Computed values

We ran DFT-HSE06 on Ti_Ga point defect close to the interface of amorphous HfO2 on amorphous InGa3Zn2O8 (0.5 Å into the amorphous InGa3Zn2O8 from interface 2, at a site bonded to 4 O) (remark: one site in one model; this method missed its lab check) and found that its A_iso(47Ti) of the atom with the highest spin population, q = 0 is 32.4 MHz.